LaPbS2Cl [No. 11] by HSE06 → avg. distance from S to its 4 NNs 2.840 angstrom